wurtzite AlN (No. 186), O–Zr defect pair (O_N–Zr_Al), charge -1, spin 1/2, about Cs symmetry, nucleus: N with 3 Al at 1.85 to 1.88 Å and 1 Zr at 2.12 Å, 2.12 Å from the atom with the most spin, mean of 2 alike
functional: r2SCAN on HSE06 geometries
remark: in a test radical the isotropic part was over 25% off the all-electron value
isotropic ¹⁴N hyperfine coupling a: 2.03 MHz
axial ¹⁴N hyperfine coupling b (A∥ = a + 2b): 1.39 MHz